First-principles data

At the PBEsol level, Hf2TiMnAl3 in P6mm, #183 (uniaxial strain ∥ [11-20]: +1%) shows a density of electronic states g(E) within roughly 0.2 eV on either side of the Fermi level of 0.760 states/eV per atom, a spin polarisation of the electronic states near the Fermi level of 32.00 %, a largest local spin magnetic moment μ_spin of 1.589 μ_B, an energy relative to the unstrained structure of 0.955 meV atom⁻¹ and an axial stress under uniaxial loading (tensile positive) of 1.769 GPa. According to LDA, Ce2O2S in P-3m1 (on the lattice of Sm2O2S) has a density of electronic states g(E) within roughly 0.2 eV on either side of the Fermi level of 2.291 states/eV per atom, a spin polarisation of the electronic states near the Fermi level of 53.30 % and a largest local spin magnetic moment μ_spin of 0.569 μ_B. According to rMS-RPBEl, MoRh2Zn in P4/mmm, #123 has a density of electronic states g(E) within roughly 0.2 eV on either side of the Fermi level of 0.565 states/eV per atom and an average vF of 5.650 10⁵ m/s. At the r2SCAN+D3(BJ)-ATM level, Y2AlSi2 in Immm, #71 shows a density of electronic states g(E) within roughly 0.2 eV on either side of the Fermi level of 0.442 states/eV per atom. At the r2SCAN+D3(BJ)-ATM level, Rh2PdZn3 in P4/mmm (+0.5% biaxial strain in the (100) plane) shows a density of electronic states g(E) within roughly 0.2 eV on either side of the Fermi level of 0.365 states/eV per atom, an energy relative to the unstrained structure of 0.440 meV atom⁻¹ and an average in-plane stress (tensile positive) of 1.091 GPa. At the HISS+SOC level, YRh3Ga2 in P6/mmm, #191 (remark: doubtful) shows a density of electronic states g(E) within roughly 0.2 eV on either side of the Fermi level of 0.387 states/eV per atom. At the LDA level, Ga4Si in I4/m, #87 shows a density of electronic states g(E) within roughly 0.2 eV on either side of the Fermi level of 0.385 states/eV per atom. According to r2SCAN, Ru3LiSi2 in P4/mmm, #123 has a density of electronic states g(E) within roughly 0.2 eV on either side of the Fermi level of 0.664 states/eV per atom, a directionally averaged bare plasma frequency of 6.747 eV, an in-plane Drude plasma frequency of 7.651 eV, a Drude ħω_p (c-axis component) of 4.413 eV, a ρ0λ averaged over transport directions of 7.137 10⁻¹⁶ Ω m² and a product of resistivity and electron mean free path in the ab plane of 5.868 10⁻¹⁶ Ω m². At the r2SCAN level, Ti5W4 in P-3m1, #164 shows a density of electronic states g(E) within roughly 0.2 eV on either side of the Fermi level of 1.198 states/eV per atom. According to LDA, HfGe in Fm-3m, #225 has a density of electronic states g(E) within roughly 0.2 eV on either side of the Fermi level of 0.275 states/eV per atom, an average vF of 4.894 10⁵ m/s, a directionally averaged bare plasma frequency of 2.799 eV and a ρ0λ averaged over transport directions of 32.85 10⁻¹⁶ Ω m². At the BEEF-vdW level, NbRu3Al2 in Cmmm, #65 shows a density of electronic states g(E) within roughly 0.2 eV on either side of the Fermi level of 0.352 states/eV per atom. At the PBEsol level, Sr2PdAg in R3m, #160 shows a density of electronic states g(E) within roughly 0.2 eV on either side of the Fermi level of 0.606 states/eV per atom, an average vF of 4.832 10⁵ m/s, a Hill shear modulus of 8.84 GPa, a Hill-averaged Young's modulus of 23.61 GPa, an elastic tensor component C11 of 59.79 GPa and an elastic tensor component C12 of 39.76 GPa. At the r2SCAN+SOC level, ordered TaVGe0.5Si0.5 in P4mm, #99 shows a density of electronic states g(E) within roughly 0.2 eV on either side of the Fermi level of 0.509 states/eV per atom. At the LDA level, Ba2Zn2Al in Immm, #71 shows a density of electronic states g(E) within roughly 0.2 eV on either side of the Fermi level of 0.712 states/eV per atom. According to PBEsol, Ti3NbCN3 in Pmm2 (on the lattice of Ti3VCN3) has a density of electronic states g(E) within roughly 0.2 eV on either side of the Fermi level of 0.351 states/eV per atom. According to PBEsol, NbNi2 in P6/mmm, #191 (under 12 GPa pressure) has a density of electronic states g(E) within roughly 0.2 eV on either side of the Fermi level of 1.316 states/eV per atom and an average vF of 3.257 10⁵ m/s. According to r2SCAN+SOC, MgSn2 in P-62m, #189 (remark: doubtful) has a density of electronic states g(E) within roughly 0.2 eV on either side of the Fermi level of 0.442 states/eV per atom. At the PBEsol level, RuPt2Cd in P4/mmm, #123 shows a density of electronic states g(E) within roughly 0.2 eV on either side of the Fermi level of 0.919 states/eV per atom, an average vF of 3.408 10⁵ m/s, a Hill shear modulus of 86.80 GPa, a Hill-averaged Young's modulus of 230.5 GPa, an elastic tensor component C11 of 387.8 GPa and an elastic tensor component C12 of 122.1 GPa. According to HSE06, LaPt4Zn in F-43m, #216 has a density of electronic states g(E) within roughly 0.2 eV on either side of the Fermi level of 0.294 states/eV per atom. According to r2SCAN, Mg3AgCu2 in P4/mmm has a density of electronic states g(E) within roughly 0.2 eV on either side of the Fermi level of 0.291 states/eV per atom, a directionally averaged bare plasma frequency of 8.228 eV, an in-plane Drude plasma frequency of 8.301 eV, a Drude ħω_p (c-axis component) of 8.081 eV, a ρ0λ averaged over transport directions of 9.114 10⁻¹⁶ Ω m² and a product of resistivity and electron mean free path in the ab plane of 8.856 10⁻¹⁶ Ω m². At the HSE06 level, MgIn2 in R32, #155 (remark: doubtful) shows a density of electronic states g(E) within roughly 0.2 eV on either side of the Fermi level of 0.423 states/eV per atom. At the PBEsol level, Sr2YS3 in P-3m1, #164 shows a density of electronic states g(E) within roughly 0.2 eV on either side of the Fermi level of 0.236 states/eV per atom, a Hill shear modulus of 43.34 GPa, a Hill-averaged Young's modulus of 107.2 GPa, an elastic tensor component C11 of 121.2 GPa, an elastic tensor component C12 of 33.30 GPa and an elastic tensor component C13 of 46.82 GPa. According to SCAN, ZrTiSi in P-62m, #189 has a density of electronic states g(E) within roughly 0.2 eV on either side of the Fermi level of 0.611 states/eV per atom. According to PBEsol, Hf3ZrN2 in Amm2 has a density of electronic states g(E) within roughly 0.2 eV on either side of the Fermi level of 0.423 states/eV per atom. At the OFR2 level, Y3Mg in Pm-3m, #221 shows a density of electronic states g(E) within roughly 0.2 eV on either side of the Fermi level of 1.613 states/eV per atom and an average vF of 2.048 10⁵ m/s. At the PBEsol+D3(BJ) level, Al4BNSb4 in R3m shows a density of electronic states g(E) within roughly 0.2 eV on either side of the Fermi level of 0.154 states/eV per atom. According to r2SCAN, HfV2TaC4 in Pmm2, #25 (at the lattice parameters of TiV2TaC4) has a density of electronic states g(E) within roughly 0.2 eV on either side of the Fermi level of 0.372 states/eV per atom. According to WC, Sc3AlO in Pm-3m, #221 has a density of electronic states g(E) within roughly 0.2 eV on either side of the Fermi level of 0.635 states/eV per atom. According to WC, CsCl-type RhIn in Pm-3m, #221 (+1.6% (110) biaxial strain, out-of-plane dimension fixed) has a density of electronic states g(E) within roughly 0.2 eV on either side of the Fermi level of 0.640 states/eV per atom and an average vF of 3.896 10⁵ m/s. At the r2SCAN+D3(BJ)-ATM level, YTiWIr2 in I-4m2, #119 shows a density of electronic states g(E) within roughly 0.2 eV on either side of the Fermi level of 0.627 states/eV per atom. At the BLYP level, CaYB2O6 in R-3 (remark: doubtful: the average over energy may be far from the value at the Fermi level itself, and can even change the other way) shows a density of electronic states g(E) within roughly 0.2 eV on either side of the Fermi level of 0.744 states/eV per atom. According to LDA, FeCo4Mn in P6/mmm (-1.2% uniaxial strain along [0001]) (remark: doubtful) has a density of electronic states g(E) within roughly 0.2 eV on either side of the Fermi level of 1.271 states/eV per atom, a spin polarisation of the electronic states near the Fermi level of -25.63 % and a largest local spin magnetic moment μ_spin of 2.295 μ_B.